{"formula": "Ba2GaNbO6", "sg": "No. 225", "case": "hydrogen interstitial, optimal growth conditions for forming the defect", "xc": "r2SCAN with HSE06 band edges", "formation energy at the VBM for charge state +1 [eV]": -1.37, "formation energy at the VBM for charge state 0 [eV]": 2.55, "formation energy at the VBM for charge state -1 [eV]": 7.09}